Calculated properties

[PBEsol on r²SCAN+rVV10 geometries] short-circuited Zr(0001)/Pca2_1-Hf₀.₅Zr₀.₅O₂(001)/Zr(0001) heterostructure, 8 cation layers, ordered alloy, hcp Zr strained to match the film, abrupt interfaces, single domain, polarization referenced to cubic fluorite (remark: not checked against measurements; the electrode is strained by up to 6.6%; an electrode reconstructed): out-of-plane electric field in the film (negative if it opposes the polarization) = 3.3 MV/cm
[PBEsol] rhombohedral AlLaO₃, cobalt interstitial (Coᵢ), in the most stable geometry along its diffusion pathway (remark: rough, as the host's stress is far from linear; a rival form or path lies close; the supercell may bias an open shell's anisotropy; depends on the cell's size; not checked against measurements): lowest principal value of the elastic dipole (positive if it expands the crystal) (charge 0) = 8.5 eV, middle principal value of the elastic dipole (positive if it expands the crystal) (charge 0) = 15.2 eV, highest principal value of the elastic dipole (positive if it expands the crystal) (charge 0) = 21.2 eV
[PBEsol] low-cristobalite SiO₂(101) (single-silanol coverage: 4.9 nm⁻²), band of the umbrella of CH3 bonded to O (one mode per cell) at the reacting site after the step O-HfCl3* + MeOH → O-HfCl2(OMe)* + HCl (earlier: HfCl4 binds at O-H and loses Cl as HCl), in-plane cell area of 1.6 nm² (remark: such values missed their lab check in r2SCAN+rVV10; the product may have lower forms): harmonic wavenumber = 1407 cm-1
[r²SCAN molecular dynamics] surface obtained by adding 6.8 HF units per nm² to clean Si(100) with p(2×2) dimer buckling, recoil ejection of H from the surface, H bonded to 1 surface Si atom and 1.88 Å lower than the highest atom, initial velocity along the outward normal, 1.18 nm² supercell, T = 0 K (remark: this method missed its lab check on differences between elements' cohesive energies; from the kinematics of one elastic head-on hit from behind, so not a sputtering threshold): minimum He ion energy to give the threshold recoil = 5.65 eV, minimum Ne ion energy to give the threshold recoil = 20.0 eV, minimum Ar ion energy to give the threshold recoil = 37.8 eV, minimum Kr ion energy to give the threshold recoil = 77.3 eV, minimum Xe ion energy to give the threshold recoil = 120 eV, minimum electron energy to give the threshold recoil = 1.67 keV
[r²SCAN-D4//ωB97X-D3(BJ)] electron-impact ionization of gaseous NbF₅(py) with loss of a neutral F atom, giving the NbF₄(py)⁺ cation and 2 outgoing electrons, py: pyridine (remark: not checked against measurements): thermochemical threshold energy at 0 K = 12.16 eV
[r2SCAN] C (Fd-3m, cubic), cleavage along a (111) plane decorated with Li interstitials, Γ_Li = 4.56 nm⁻² (1 per 4 primitive 2D cells), cell charge q = 0, cleavage between atomic planes spaced by 1.54 Å, pre-cleavage state with Li in the host: Bader charge of Li = 0.80 e, shortest Li-C distance = 1.64 Å, expansion normal to the sheet = 0.24 Å
[HSE06//r²SCAN+rVV10] fluorinated anatase TiO2(101), with 5.2 terminal F and 5.2 bridging F per nm², after adsorbing 0.9 HF per nm², 1.16 nm² cell: highest occupied level of the slab's upper half (relative to vacuum) = -10.44 eV, lowest unoccupied level of the slab's upper half (relative to vacuum) = -6.45 eV
[rev-vdW-DF2 on r²SCAN+rVV10 geometries] one Ca atom on free-standing graphene with a divacancy whose 4 rim atoms are alternately substituted by N and O (remark: the same calculation in r2SCAN+rVV10 missed its lab check): binding energy (at its deepest site, against the free atom, positive if bound) = 3.88 eV, energy relative to the free atom (at the transition state for passing through) = -2.50 eV, energy relative to an adatom on the pristine sheet (at its deepest site) = -2.97 eV, energy relative to an adatom on the pristine sheet (at the transition state for passing through) = -1.59 eV
[r2SCAN] reconstructed OH-terminated amorphous InGaZnO₄ surface with 0.9 HF/nm² added, recoil ejection of F from the surface, F bonded to 1 surface Ga atom and 0.22 Å lower than the highest atom, initial velocity along the outward normal, 1.16 nm² supercell, T = 0 K (remark: not checked against measurements; a learned potential made the glass): frozen-atom removal energy (to take neutral F far away with every atom frozen) = 5.79 eV
[harmonic transition-state theory on r²SCAN+rVV10//rev-vdW-DF2] RuCl₄(ads) → RuCl₃(ads) + Cl(ads) on Ru(0001) at an O precoverage of 9.8 nm⁻², in-plane cell area 1.02 nm² (remark: the same calculation in rev-vdW-DF2 missed its lab check on clean surfaces' barriers; may be too fast, as any rise to the separated fragments isn't counted; may be bound too weakly, as this method favours another spin): log10 of the forward rate constant in s⁻¹ (200 °C) = 9.5, log10 of the forward rate constant in s⁻¹ (300 °C) = 10.2, log10 of the forward rate constant in s⁻¹ (400 °C) = 10.6, log10 of the reaction probability per collision from the gas (300 °C, if the layer doesn't block it) = 0.0
[r²SCAN+rVV10] polar orthorhombic (Pca21) Hf0.5Zr0.5O2 with Al on 6.25% of the cation sites and F on 3.12% of the anion sites, stress-free, one quasi-random Hf15Zr15Al2O62F2 cell, uniform polarization reversal with the polar and spacer layers swapping roles (remark: not checked against measurements; another path to the same state is lower): switching barrier = 67.4 meV per formula unit
[r²SCAN+rVV10//rev-vdW-DF2] SiI₃N(C(CH₃)(NCH₃))(CH₃) on the Ni/Si-terminated (010) surface of NiSi (axes b < a < c) (remark: the same calculation in rev-vdW-DF2 missed its lab check; a lower, chelated state may have been missed): adsorption energy (negative if bound) = -2.28 eV, formation energy (against CH4(g), NH3(g), SiH4(g), HI(g) and H2(g)) = 0.06 eV
[rev-vdW-DF2] reaction 1/2 [Cu(Me-amd)]2(g) + 5/2 H2O2(g) → Cu(s) + CH3NC(CH3)NCO(g) + 4 H2O(g), Me-amd: N,N'-dimethylacetamidinate (remark: this method missed its lab check, putting depositions too far uphill): electronic reaction energy = -7.28 eV, reaction free energy with each gas at 1 bar (200 °C) = -8.88 eV, reaction free energy with each gas at 1 bar (300 °C) = -9.19 eV, reaction free energy with each gas at 1 bar (400 °C) = -9.50 eV
[PBEsol ΔSCF on r²SCAN geometries] monoclinic ZrO₂, aluminum substituting for zirconium complexed with gallium substituting for zirconium (Al_Zr–Ga_Zr), charge 0, atom: O with 1 O at 1.50 Å and 1 Al at 1.86 Å, 1.9 Å from the defect (remark: such values missed their lab check): core-level O 1s binding-energy shift (relative to the same site in the perfect crystal) = 1.91 eV, core-level O 1s binding-energy shift (relative to the mean over O's sites in the perfect crystal) = 1.69 eV
[ωB97M-V//r²SCAN+rVV10] hydroxylated bixbyite In2O3(111), with 3.4 bridging OH per nm², reaction O-H* + InI3 → O-InI2* + HI (first ligand exchange), 1.78 nm² cell (remark: r2SCAN+rVV10 missed its lab check on barriers; a barrierless path may exist; a lower path may exist; no saddle was found): activation barrier (from the adsorbed state) = 2.26 eV
[r2SCAN] amorphous In-Ga-Zn oxide (In:Ga:Zn = 1:1:4), In atom (bonded to 5 O; to 6 O without the defect; 3.01 Å from the defect) at an O vacancy holding one H (charge +1; as H on metal; the missing O was bonded to 2 In and 2 Zn; nearest metals In at 1.9 Å, Zn at 2.0 Å, Zn at 2.2 Å, In at 3.0 Å and Ga at 3.0 Å) (remark: not checked against measurements; a learned potential made the glass; without the cell's charged background, about 0.2 eV higher per unit of positive charge; with the core hole its sign may differ): initial-state In 1s binding-energy shift (relative to its element's mean in the defect-free film) = 0.31 eV, initial-state In 1s binding-energy shift (relative to the same atom without the defect) = 0.51 eV
[rev-vdW-DF2] individual C adatom on a bare (100)-oriented cubic TaN substrate with structural distortion (remark: a soft, vacancy-free slab, unlike the real crystal): distance to the nearest Ta atom (at the easiest hop's saddle) = 2.02 Å, height above the clean surface's outermost atom (at the easiest hop's saddle) = 1.04 Å, Bader charge (at the easiest hop's saddle) = -0.92 e, magnitude of its Hirshfeld spin moment (at the easiest hop's saddle) = 0.00 μB
[rev-vdW-DF2] (111) face of bare nickel, ordered monolayer of the alcohol C4H10O (R-OH → RO* + ½ H2, R = butyl), molecules packed at 3.85 per nm², 1 to a cell (remark: this kind of calculation missed its lab check; such tilts were far too large): tilt of the tails from the surface normal = 62 degrees
[r2SCAN] amorphous indium-zinc oxide (1:2 In:Zn), O atom (bonded to 3 In and 1 Zn; 3.41 Å from the defect) at an O vacancy holding one H (charge +1; as H on metal; the missing O was bonded to 4 Zn; nearest metals Zn at 1.9 Å, Zn at 1.9 Å, Zn at 2.0 Å, Zn at 2.5 Å and Zn at 3.5 Å) (remark: not checked against measurements; a learned potential made the glass; without the cell's charged background, about 0.2 eV higher per unit of positive charge; with the core hole its sign may differ): initial-state O 1s binding-energy shift (relative to its element's mean in the defect-free film) = 0.40 eV, initial-state O 1s binding-energy shift (relative to the same atom without the defect) = 0.09 eV
[LDA + Landauer transport] Mn at the (114)[1-10] Σ9 STGB of fcc Ir, substitutional (Ir replaced), solute loading 3.19 atoms per nm² (remark: the same calculation in r2SCAN missed its lab check on pure metals' clean boundaries; a lower structure may exist; what a magnetic solute adds depends strongly on the functional; may not be converged): specific resistance of one spin channel alone (spin up) = 1.22 fΩ m², specific resistance of one spin channel alone (spin down) = 1.25 fΩ m²
[r²SCAN+rVV10] HBr adsorbed on Pt(111), with a quarter layer of O in fcc hollows (2×2), coverage 0.94 per nm², intact (remark: at best metastable, as a reacted form is lower in r2SCAN+rVV10): deformation energy of the surface = 0.06 eV, deformation energy of the adsorbate = 0.01 eV, interaction energy of the deformed adsorbate and surface = -0.66 eV, nonlocal dispersion term of the adsorption energy = -0.26 eV, zero-point energy change on adsorption = 0.04 eV, highest harmonic wavenumber of the adsorbate = 2353 cm-1
[DD-RSH-CAM] stibnite Sb2S3 (Pnma), Sr on Sb's site, on the 4c site with 6 S neighbours at a mean 2.84 Å (remark: this method missed its lab check): transition level above valence band (+1/-1) = 0.50 eV, transition level below conduction band (+1/-1) = 1.31 eV
[r2SCAN] amorphous InGaZnO_x (In/Ga/Zn molar ratio 1/4/1), Ga atom (bonded to 4 O; 3.65 Å from the defect) at an O vacancy holding two H (charge 0; as two H on metals; the missing O was bonded to 3 Ga; nearest metals Ga at 2.1 Å, Ga at 2.3 Å, Ga at 2.9 Å, Zn at 3.0 Å and Ga at 3.2 Å) (remark: not checked against measurements; a learned potential made the glass; includes a lasting rearrangement of the glass; with the core hole its sign may differ): initial-state Ga 1s binding-energy shift (relative to its element's mean in the defect-free film) = 0.04 eV, initial-state Ga 1s binding-energy shift (relative to the same atom without the defect) = -0.04 eV
[ωB97M-V//r²SCAN+rVV10] clean α-Al₂O₃(0001) surface, etch step CH3Cl(g) → CH3 (on 1 O) + Cl (on 1 Al), with the surface's O-Al and O-Al formed (CH3Cl breaking its C-Cl bond), surface area of 1.37 nm² per cell (remark: not checked against measurements): adsorption energy before reaction (negative if bound) = -0.93 eV, reaction energy (from the separated reactants to the product) = -1.87 eV
[LC-ωPBE-D3(BJ)/SMD//B3LYP-D4] cleavage of the Ge–O bond by aqueous F⁻ in the Ge(SiH₃)₃-OH cluster model of SiGe, associative attack at 1 molar etchant, with 3 more water molecules included explicitly (remark: this method missed its lab check; the change with temperature is unreliable; rough, as its top isn't a saddle): log10 of the Eyring rate per bond in s⁻¹ (80 °C, 1 mol/L of etchant) = -1.8
[RPBE//rev-vdW-DF2] surface reaction H₂O₂_ads → OOH_ads + H_ads on single-crystal Co(0001) (remark: only an estimate, as no saddle converged; a reactant or product has no intact minimum; further bonds break past the saddle): activation barrier from the adsorbed reactant = 0.80 eV, energy of the transition state relative to the gas-phase reactant = 0.76 eV
[PBEsol ΔSCF on r²SCAN+rVV10 geometries] clean (111) surface of palladium, C atom (in C2H6Al; bonded to 3 H and Al) of the adsorbed product of the step AlMe3 → AlMe2* + Me*, coverage = 0.95/nm2 (remark: its lab check passed, but had no case like this; the product may have lower forms): core-level C 1s binding energy (from the Fermi level, calibrated to one measured line) = 283.32 eV
[B2GP-PLYP-D3(BJ)//ωB97X-D3(BJ)] gas-phase dissociative ionization e⁻ + SbMe2(NEt2) → SbMe2⁺ + NEt2 + 2 e⁻ (remark: not checked against measurements): thermochemical threshold energy at 0 K = 9.70 eV
[r²SCAN-D4/SMD//B3LYP-D4 with no outer waters] aqueous conversion of [Pd(C2H6NO)(H2O)2]⁺ (square planar, singlet, ligand bound by 1 alcohol O and 1 amine N) to [Pd(C2H7NO)(OH)(H2O)]⁺ (square planar, singlet, ligand bound by 1 alcohol OH and 1 amine N, protonated at coordinated alcohol O), balanced by liquid water; ligand, in any protonation state: ethanolamine (remark: not checked against measurements): standard Gibbs energy change at 25 °C = 8.3 kJ/mol
[optB86b-vdW on r²SCAN geometries] AlV₂C (P6₃/mmc, hexagonal), tungsten substituting for vanadium (W_V) (remark: not checked against measurements): solution energy (against bulk W and bulk V) = 0.79 eV
[r2SCAN] O diffusion along the coincidence interface of Ru(0001) with N-terminated WC-type TaN(0001), coincidence-site match of 16:13 surface cells, θ = 13.9°, TaN strain 2.2%, 2.2% (remark: this method missed its lab check; an idealized interface): migration barrier of the interstitial O (along [2-1-10]) = 1.28 eV, migration barrier of the interstitial O (along [01-10]) = 1.28 eV
[r²SCAN ΔSCF on HSE06 geometries] SiO₂-covered Si(001), Si atom (bonded to 3 Si at 2.28 to 2.33 Å; 2.7 Å from the defect's centre; 2.2 Å into the Si from the interface) at C on Si's site with added H (charge -1; 3.8 Å into the Si from the interface) in a stack (remark: atoms' shifts narrowly missed their lab check; one small model of the interface; the frozen core made Si's shifts 12% too large in test molecules): core-level Si 2p binding-energy shift (relative to the same atom without the defect) = -1.64 eV